Simulation summary

## 4H-SrMnO3 (P63/mmc)
LAK results
remark: not the ground state
net magnetization: 0.60 μB per atom

## trigonal CoIr₃Ni₂Si₃ (P3m1)
vdW-DF-C09 results
net magnetization: 0.29 μB per atom

## orthorhombic Gd₂Rh₃Ga₉ (Cmcm)
PBE+U results
net magnetization: 0.00 μB per atom

## GdScFe4 (F-43m), at 12 GPa
DFT-PBE results
remark: not the ground state
net magnetization: 2.01 μB per atom

## rhombohedral Ni₃TeO₆ (R3)
mBJ results
net magnetization: 0.20 μB per atom

## tetragonal Pb₃SnRu₂O₉ (P4/mmm), ε_biax = +0.5% in the (110) plane
DFT-PBE results
net magnetization: 0.25 μB per atom

## CoNiAl2 (P4/mmm), +3% biaxial strain in the (001) plane, other dimensions held
DFT-PBEsol results
net magnetization: 0.13 μB per atom

## hexagonal NbWCo₆ (P6̄m2), magnetic ordering: ferromagnetic
DFT-r2SCAN results
net magnetization: 0.37 μB per atom

## tetragonal KMnP (P4/nmm)
DFT (LDA) results
remark: not the ground state
net magnetization: 0.53 μB per atom

## CsCl-type FeAl, +1% uniaxial strain parallel to [001]
RPBE results
net magnetization: 0.37 μB per atom

## cubic Pd₃Fe (Pm3̄m), with the lattice vectors of Ni₃Fe
SCAN results
net magnetization: 1.07 μB per atom
experiment: unstrained Pd3Fe (Cu3Au type, Pm-3m): saturation moment per atom = 1.09 μB (0 K, ordered state)

## tetragonal RbNa₂Ni₂F₇ (I4/mmm)
DFT-r2SCAN results
net magnetization: 0.00 μB per atom

## CdCl2-type CoCl₂, +0.8% uniaxial strain parallel to [112̄0]
r2SCAN+rVV10 results
net magnetization: 1.00 μB per atom

## rhombohedral Li₂FeCo₃O₈ (R3m)
DFT-PBE results
remark: doubtful
net magnetization: 0.21 μB per atom

## rhombohedral LaCr₂BO₆ (R32)
DFT-PBE results
remark: not the ground state
net magnetization: 0.60 μB per atom

## orthorhombic MnFeIrNi₅ (Pmm2)
DFT-PBEsol results
net magnetization: 1.11 μB per atom

## rhombohedral MnS (R3̄m), ε_biax = +1.5% in the (101̄0) plane
DFT-PBEsol results
net magnetization: 0.00 μB per atom

## rhombohedral CuTlO₂ (R3̄m), external pressure of 6 GPa
DFT-PBE results
remark: doubtful
net magnetization: 0.20 μB per atom

## rhombohedral GdCu₃S₃ (R3̄)
PBE+U results
net magnetization: 1.00 μB per atom

## trigonal Sn₃V₂S₂Se₈ (P3m1)
DFT-r2SCAN results
net magnetization: 0.15 μB per atom

## Fe6Al2SnSi3 (P3m1)
DFT-PBE results
net magnetization: 0.68 μB per atom

## orthorhombic TiV₂NbO₈ (Cmmm)
DFT-r2SCAN results
net magnetization: 0.25 μB per atom

## RuCo (Cmmm)
optB88-vdW results
net magnetization: 1.13 μB per atom

## hexagonal Ba₂SrMn₃O₉ (P6₃/mmc)
PBE+U results
net magnetization: 0.00 μB per atom